DFT results

With r2SCAN+rVV10//rev-vdW-DF2, we obtain for SiO* dissociation to O* and Si* on Si-terminated PtSi(011) (indexed with b < a < c) (remark: the same calculation in rev-vdW-DF2 missed its lab check) an activation energy from the adsorbed reactant of 1.21 eV and a saddle-point energy with respect to the gaseous reactant of -1.77 eV.
Calculations on η2-CuAl (C2/m) with r²SCAN (remark: not checked against measurements) yield a (ρλ)_xx along a, constant mean free path of 14.8 ×10⁻¹⁶ Ω m², a ρyy λ along b in the constant-mean-free-path approximation of 11.0 ×10⁻¹⁶ Ω m², a (ρλ)_zz, constant mean free path of 12.0 ×10⁻¹⁶ Ω m², a ρλ product (constant mean free path), xz of 1.91 ×10⁻¹⁶ Ω m² and a product of bulk resistivity and electron mean free path, averaged over current directions, with constant mean free path of 12.2 ×10⁻¹⁶ Ω m².